Formula & Symmetry & System & measured & Functional & Remark & E_f [eV/atom] \\
\hline
SnGeSe2 & Pmc21, no. 26 & two-dimensional crystal, layer count 1 & - & rev-vdW-DF2 & - & -0.21 \\
HgMnTe2 & R3m, no. 160 & - & - & PBEsol & not the ground state & -0.01 \\
YSc2In2N5 & R-3m & - & - & LDA & - & -1.55 \\
epsilon-TaN & P-62m, no. 189 & - & TaN (phase not stated): formation enthalpy -1.26 eV/atom (298 K) & PBEsol & - & -1.36 \\
chalcopyrite AgGaSe2 & I-42d & - & formation enthalpy -239.4 kJ/mol (298 K, EMF) & r²SCAN & - & -0.54 \\
Sc2LuYO6 & R3, no. 146 & - & - & MACE-MPA-0 (machine-learned potential) & - & -3.69 \\
NbTaP2 & Imm2, no. 44 & - & - & PBE & - & -0.98 \\
BiSbSe3 & R3m, no. 160 & two-dimensional crystal, layer count 1 & - & r²SCAN & doubtful: it includes the strain energy of another functional's geometry & -0.33 \\
Rb2AgBiBr6 & P4/mmm & - & - & PET-OMAD-S (machine-learned potential) & - & -1.15 \\
RbCs3Br2I2 & I4mm, no. 107 & - & - & PET-OMat-S (machine-learned potential) & - & -1.73 \\
Au4N3Cl3 & C2 & - & - & PBE & - & 0.80 \\
Bi2Ag9Au & Cmmm, no. 65 & - & - & r²SCAN & - & 0.06 \\
Mo2WHfSeTe7 & Pm, no. 6 & - & - & PBE & doubtful: it includes the strain energy of another functional's geometry & -0.32 \\
MgCd3S2Se2 & Cm & - & - & PBEsol & - & -0.76 \\
Hf3TiC2N2 & P4mm & - & - & PBE & - & -1.36 \\
Al3PAs2 & P3m1 & - & - & PET-OMAD-S+D3(BJ) (machine-learned potential) & - & -0.40 \\
V3NbTa2N6 & P31m, no. 157 & - & - & PBEsol & - & -0.96 \\
Fe4Li4P2SbAs & I4mm, no. 107 & - & - & PBEsol & - & -0.50 \\
Zr2Hf3C5 & R-3m, no. 166 & - & - & PET-MAD-S 1.6 (machine-learned potential) & - & -1.09 \\
TaNb2C3 & Immm & - & - & PET-OMAD-S (machine-learned potential) & - & -0.65 \\
MoTiN2 & P-3m1, no. 164 & - & - & LDA & doubtful: it includes the strain energy of another functional's geometry & -1.40 \\
Li4Cd2SiGeO8 & C2 & - & - & MACE-MPA-0+D3(BJ) (machine-learned potential) & - & -2.14 \\
Si6Sn5Ge & P31m & - & - & PET-OMat-S (machine-learned potential) & - & 0.12 \\
GeBi2Te4 & R-3m, no. 166 & - & formation enthalpy -149.8 kJ/mol (298 K, EMF) & LDA & - & -0.18 \\